DFT results

According to r2SCAN+SOC, Mo2Rh2Pt5(100) (space group C2/m) (4.1 Å film) has a work function of 5.06 eV.

According to LDA, the (100) surface of Sc2Ti2Ge2N (space group I4/mmm) (4.0 Å film) has a work function of 3.44 eV.

As measured, Al (Fm-3m) has a work function of 4.08 eV (approximate, electrode metal). At the r²SCAN level, aluminum(10-11) (space group R-3m) (12.2 Å film) shows a work function of 4.07 eV.

According to HSE06, Ca2Mg4Zn(0001) (space group R-3m) (22.2 Å film) has a work function of 3.84 eV.

At the GGA-PBEsol level, a (110) film of ZnAl3 (about 8 Å thick ({100} on the underlying cubic axes), with In for the outermost Al) shows a work function of 3.91 eV.

According to SCAN+rVV10, TiRhAs(110) (space group F-43m) (6.2 Å film) has a work function of 4.23 eV.

According to optB88-vdW, MoGaO4(110) (space group I41md) (9.2 Å film) has a work function of 5.37 eV.

At the optB88-vdW level, Mg2Sc2Ir4B(101) (space group I4/mmm) (9.4 Å film) shows a work function of 4.31 eV.

At the HSE06 level, TiIr2RhAl4(11-20) (space group R-3m) (10.7 Å film) (remark: not the ground state) shows a work function of 4.60 eV.

According to r2SCAN+D3(BJ), a sheet of NbSn2S6 (space group P-31m) (2 layers) (remark: doubtful: the cells may differ in a second way, such as a distortion that only some of them made, so their differences needn't come from the stated change) has a work function of 6.01 eV.

At the r2SCAN+rVV10 level, Ni substituting for Ir in a sheet of IrSF (1 in 12) (remark: doubtful) shows a work function of 5.33 eV.

According to r2SCAN+SOC, the (10-10) surface of Zr6CuTe2 (space group P-62m) (13.1 Å film) has a work function of 3.59 eV.

At the r²SCAN level, beta-HCoO2(10-10) (8.2 Å film) shows a work function of 5.86 eV.

According to HSE06, SrCa3Rh(001) (space group P-1) (14.1 Å film) has a work function of 2.61 eV.

At the HSE06 level, CoNiCu4(010) (space group Cm) (7.4 Å film) (remark: doubtful) shows a work function of 4.25 eV.

At the GGA-PBEsol level, Zr4PtZn(100) (space group C2/m) (10.9 Å film) shows a work function of 3.92 eV.